Simulation summary

According to DFT (PBEsol), Zn8PdPt (P4/m) has a volume of 13.7 Å³ per atom.

At the AM05 level, rhombohedral NbKO3 (+1.5% strain along the [1-100] axis, no transverse cell relaxation) shows an energy relative to the unstrained cell of 1.626 meV/atom and a uniaxial stress, positive in tension of 3.055 GPa.